Computed values

Mn at the Σ5 (210)[001] symmetric tilt grain boundary in fcc Rh, solute coverage 1.24 atoms/nm² | RPBE (remark: the same calculation in r2SCAN missed its lab check; the functionals disagree on the sign) | minimum segregation energy over all sites, relative to the most stable bulk Rh site (negative if bound) 0.00 eV